Simulation summary

1. MnTeS2 [R-3m], ε_biax = -2% in the (0001) plane: DFT-LDA net magnetization 0.47 μB/atom
2. Cd2SiTe4 [I-42m]: MACE-MPA-0 (machine-learned potential) ΔE_f -0.30 eV per atom